Compound & Method & Remark & Result \\
\hline
In0.5Al0.125Ga0.375As0.8125P0.1875/Hg0.1875Zn0.4375Cd0.375S0.4375Se0.375Te0.1875 on InP(110) & HSE06 with spin–orbit coupling & - & valence band step from Hg$_{0.1875}$Zn$_{0.4375}$Cd$_{0.375}$S$_{0.4375}$Se$_{0.375}$Te$_{0.1875}$ to In$_{0.5}$Al$_{0.125}$Ga$_{0.375}$As$_{0.8125}$P$_{0.1875}$ 0.495 eV; calculated band gap of In$_{0.5}$Al$_{0.125}$Ga$_{0.375}$As$_{0.8125}$P$_{0.1875}$ 0.916 eV; calculated band gap of Hg$_{0.1875}$Zn$_{0.4375}$Cd$_{0.375}$S$_{0.4375}$Se$_{0.375}$Te$_{0.1875}$ 1.367 eV \\
ZnSTe (Te fraction 0.5)/InGaAs (In fraction 0.3125) interface on a (110) In$_{0.3125}$Ga$_{0.6875}$As substrate & HSE06 with spin–orbit coupling & - & valence band step from In$_{0.3125}$Ga$_{0.6875}$As to ZnS$_{0.5}$Te$_{0.5}$ -0.487 eV; calculated band gap of ZnS$_{0.5}$Te$_{0.5}$ 2.045 eV; calculated band gap of In$_{0.3125}$Ga$_{0.6875}$As 0.798 eV \\
AlPSb (Sb fraction 0.3125)/Ge interface on a (110) GaAs substrate & HSE06 with spin–orbit coupling & - & valence band step from Ge to AlP$_{0.6875}$Sb$_{0.3125}$ -0.871 eV; calculated band gap of AlP$_{0.6875}$Sb$_{0.3125}$ 1.407 eV; calculated band gap of Ge 0.711 eV \\
AlGaAs (Al fraction 0.9375)/SiGe (Ge fraction 0.875) interface on a (110) GaAs substrate & HSE06 with spin–orbit coupling & - & valence band step from Si$_{0.125}$Ge$_{0.875}$ to Al$_{0.9375}$Ga$_{0.0625}$As -1.131 eV; calculated band gap of Al$_{0.9375}$Ga$_{0.0625}$As 1.964 eV; calculated band gap of Si$_{0.125}$Ge$_{0.875}$ 0.764 eV \\
LaAl$_{0.25}$Sc$_{0.75}$O$_{3}$/KTaO$_{3}$ interface on a (001) KTaO$_{3}$ substrate & a dielectric-dependent hybrid with spin–orbit coupling & - & valence band step from KTaO$_{3}$ to LaAl$_{0.25}$Sc$_{0.75}$O$_{3}$ 0.087 eV; calculated band gap of LaAl$_{0.25}$Sc$_{0.75}$O$_{3}$ 6.283 eV; calculated band gap of KTaO$_{3}$ 3.775 eV \\
KNbO3/BaSn0.75Ti0.25O3 on BaSn0.75Ti0.25O3(001) & a dielectric-dependent hybrid with spin–orbit coupling & - & valence band step from BaSn$_{0.75}$Ti$_{0.25}$O$_{3}$ to KNbO$_{3}$ 0.620 eV; calculated band gap of KNbO$_{3}$ 2.700 eV; calculated band gap of BaSn$_{0.75}$Ti$_{0.25}$O$_{3}$ 4.315 eV \\
KTaO$_{3}$/KSbO$_{3}$ interface on a (001) SrTiO$_{3}$ substrate & a dielectric-dependent hybrid with spin–orbit coupling & - & valence band step from KSbO$_{3}$ to KTaO$_{3}$ 0.160 eV; calculated band gap of KTaO$_{3}$ 3.854 eV; calculated band gap of KSbO$_{3}$ 1.436 eV \\
β-(Al$_{0.75}$Ga$_{0.25}$)$_{2}$O$_{3}$/β-AlGaO$_{3}$ interface on a (010) β-Al$_{0.75}$Ga$_{1.25}$O$_{3}$ substrate & a dielectric-dependent hybrid with spin–orbit coupling & this method failed a lab check: barrier for holes & valence band step from β-AlGaO3 to β-(Al0.75Ga0.25)2O3 -0.121 eV \\
LaSc$_{0.25}$In$_{0.75}$O$_{3}$/KNbO$_{3}$ interface on a (001) KNbO$_{3}$ substrate & a dielectric-dependent hybrid with spin–orbit coupling & - & valence band step from KNbO$_{3}$ to LaSc$_{0.25}$In$_{0.75}$O$_{3}$ 0.099 eV; calculated band gap of LaSc$_{0.25}$In$_{0.75}$O$_{3}$ 5.525 eV; calculated band gap of KNbO$_{3}$ 2.889 eV \\
Ge/ZnSe0.875Te0.125 on GaAs(110) & HSE06 with spin–orbit coupling & - & valence band step from ZnSe$_{0.875}$Te$_{0.125}$ to Ge 1.281 eV; calculated band gap of Ge 0.711 eV; calculated band gap of ZnSe$_{0.875}$Te$_{0.125}$ 2.082 eV \\
Ba$_{0.5}$Pb$_{0.5}$SnO$_{3}$/LaLuO$_{3}$ interface on a (001) BaSnO$_{3}$ substrate & a dielectric-dependent hybrid with spin–orbit coupling & - & valence band step from LaLuO$_{3}$ to Ba$_{0.5}$Pb$_{0.5}$SnO$_{3}$ -0.393 eV; calculated band gap of Ba$_{0.5}$Pb$_{0.5}$SnO$_{3}$ 2.958 eV; calculated band gap of LaLuO$_{3}$ 6.608 eV \\
β-Al0.5In0.25Ga1.25O3/β-Al0.5Ga1.5O3 on β-Ga2O3(010) & a dielectric-dependent hybrid with spin–orbit coupling & this method failed a lab check: barrier for holes & valence band step from β-Al$_{0.5}$Ga$_{1.5}$O$_{3}$ to β-Al$_{0.5}$In$_{0.25}$Ga$_{1.25}$O$_{3}$ 0.034 eV \\